DFT results

Ca<sub>2</sub>Zn<sub>2</sub>PS<sub>2</sub>Cl (space group Imm2); r²SCAN (remark: doubtful: the cell and its end members may not have kept one structure); energy relative to the composition-weighted average of Ca<sub>4</sub>PS<sub>2</sub>Cl and Zn<sub>4</sub>PS<sub>2</sub>Cl in their I4/mmm forms: 42.43 meV atom⁻¹